First-principles data

Compound & Space group & Theory & Remark & Mixing energy relative to CdCO$_3$ and MgCO$_3$ in the R-3c structure [meV per atom] \\
\hline
dolomite-type MgCdC$_2$O$_6$ & R-3 & PBE+D3(BJ) & doubtful: it includes the strain energy of another functional's geometry & -2.083 \\